Computed values

[HSE] RuPdO2 (R-3m, #166): density of states within about 0.2 eV of the Fermi level = 0.421 states/eV per atom, mean Fermi velocity = 4.949 10⁵ m/s
[r²SCAN] Sn5Ge4Si (Imm2, #44), sheared by +1.5% between the [001] and [100] axes: density of states within about 0.2 eV of the Fermi level = 0.048 states/eV per atom, energy relative to the unstrained cell = 0.823 meV/atom, shear stress = 0.619 GPa